r2SCAN with HSE06 band edges run on luzonite Ga3AlAs4 (P-43m), Ag on Ga's site, an ordered alloy (remark: such peaks were too low in GaN) finished: peak emission energy Eem for electron capture at charge -1 (if radiative) = 0.73 eV
r2SCAN+rVV10 run on hydroxylated monoclinic HfO2(001), with 7.6 bridging OH per nm², band of the O-H stretch of weakly hydrogen-bonded OH bonded to two Hf (the higher in wavenumber of 2 such; one mode per cell) at the reacting site after the step O-H* + (O)2HfCl2* → (O)3HfCl* + HCl (earlier: HfCl4 binds at O-H and loses Cl as HCl, then the grafted group loses Cl as HCl to another O-H; one surface proton had also moved), 1.1 nm² cell (remark: the product may have lower forms) finished: d_avg of the bonds involved in the stretching mode = 0.967 Å, interatomic force constant along the bond axis, from the Cartesian Hessian = 47.5 eV/Å², H···O hydrogen bond distance = 2.53 Å
rev-vdW-DF2 run on Si-terminated (112) slab of tetragonal MoSi2 with Sc substituted at one Si site 2.5 Å below the surface (remark: this method missed its lab check on pure metals) finished: substitution energy of Sc for Si relative to bulk Sc and bulk Si = 0.59 eV, segregation energy ΔE_seg referenced to a like site 4.4 Å beneath the surface (negative values favour this site) = -0.20 eV
rev-vdW-DF2//r2SCAN+rVV10 run on reconstructed hydroxylated (0001) surface of hexagonal La2O3, carrying OH groups, following adsorption of 3.3 HCl per nm², removal of one surface atom as LaCl3(g), lateral cell area of 1.20 nm² (remark: not checked against measurements; a rebuilt layer, which a real surface needn't reach; an upper bound) finished: minimum removal energy over the sites sampled, any ligands coming from the surface = 5.96 eV
harmonic transition-state theory on optB88-vdW//rev-vdW-DF2 run on reaction Al(CH3)2Cl* → Al(CH3)Cl* + CH3* on Al-terminated RuAl(100) precovered with 1.9 tmm per nm², 1.07 nm² cell, tmm: trimethylenemethane (remark: the same calculation in rev-vdW-DF2 missed its lab check on clean surfaces' barriers; the barrier may be too high, as the path starts above the reactants' lowest state; no saddle, and the path may rise further; may be too fast, as any rise to the separated fragments isn't counted) finished: log10 of the forward rate constant in s⁻¹ at 200 °C = 1.6, log10 of the forward rate constant in s⁻¹ at 300 °C = 3.5, log10 of the forward rate constant in s⁻¹ at 400 °C = 4.7, log₁₀ of the reaction probability per gas-surface collision at 300 °C, without blocking by the layer = -0.2
optB88-vdW//rev-vdW-DF2 run on reaction Ru(hfac)2(CO)2(g) + 3/2 CH3OH(g) → Ru(s) + 4 CF3CHO(g) + C2H4(g) + 7/2 CO(g), hfac: hexafluoroacetylacetonate (remark: this method missed its lab check, putting depositions too far uphill) finished: reaction energy without zero-point or thermal corrections = 6.32 eV, ΔG_rxn (200 °C, each gas at 1 bar) = 0.64 eV, ΔG_rxn (300 °C, each gas at 1 bar) = -0.43 eV, ΔG_rxn (400 °C, each gas at 1 bar) = -1.47 eV
r2SCAN + one-dimensional multiphonon theory with HSE06 coupling run on hexagonal GaN, complex formed by H in an interstitial position and O replacing N, net magnetization 1 μB (q = +1), 0 μB (q = 0), metastable geometry for q = +1 (remark: one charge is never the lowest (negative U); the pair isn't bound at some charges; other routes probably dominate; such values missed their lab check badly, and real capture can be far faster) finished: direct multiphonon-emission cross section for conduction-band electron capture at room temperature, q = +1 = 3e-14 cm²
r2SCAN+rVV10 run on ZrO2 with the monoclinic P21/c structure and dual cation substitution by Ca (6.25%) and W (6.25%), fully relaxed Zr28Ca2W2O64 supercell, one special quasi-random structure finished: mean Bader net atomic charge on calcium = 1.57 e
LAK on r2SCAN geometries run on a-InGaZnO (In:Ga:Zn = 3:2:1), O atom (bonded to 2 In and 1 Ga; 3.97 Å from the defect) at an O vacancy (charge 0; the missing O was bonded to 1 In, 1 Ga and 1 Zn; nearest metals In at 1.8 Å, Ga at 2.5 Å, Zn at 2.6 Å, Zn at 2.7 Å and In at 3.3 Å) (remark: such values missed their lab check; a learned potential made the glass; it may ionize in a larger cell) finished: ¹⁷O QCC (C_Q) = 3.41 MHz
rev-vdW-DF2 run on the reaction Rh(EtCp)(chd)* → Rh(EtCp)* + chd* on Rh(111) precovered with 1.3 (EtCp) per nm², 1.57 nm² cell, chd: 1,3-cyclohexadiene (remark: this method missed its lab check on clean surfaces' barriers; a lower path may have been missed; only an estimate, as no saddle converged) finished: activation energy from the adsorbed reactant = 2.77 eV, energy of the activated complex relative to the reactant in the gas phase = 1.59 eV
r2SCAN on r2SCAN+rVV10 geometries run on fluorosilicate glass (SiOF) with 7% F (modelled as Si36F8O68), reaction Si-F + H2S → Si-SH + HF of one molecule with one Si-F bond, at one 1.58 Å bond picked as typical, with the attacked Si bonded to F at 1.58, O at 1.61, O at 1.61 and O at 1.61 Å, and the leaving F to 1 Si (remark: the same calculation in r2SCAN+rVV10 missed its lab check on reaction energies; the glass is a bond-switching model) finished: E(reacted glass) + E(gas-phase by-product) − E(pristine glass) − E(gas-phase reactant) = 1.19 eV
optB88-vdW//rev-vdW-DF2 run on surface reaction SiH2SiH2(a) → 2 SiH2(a) on Si-terminated Mo3Si (110) precovered with 4.4 Cl per square nanometre, simulation cell of 1.35 nm² in the surface plane (remark: not checked against measurements) finished: energy change of the surface reaction, each species adsorbed on its own = -0.44 eV